Compound & Symmetry & Method & Remark & Alloy formation enthalpy from the P3m1 parent compounds GaB₂NAs₂ and GaAl₂NAs₂ [meV per atom] \\
\hline
Ga₂Al₃BN₂As₄ & Cm & HSE06 hybrid DFT & doubtful: the cell and its end members may not have kept one structure & 71.06 \\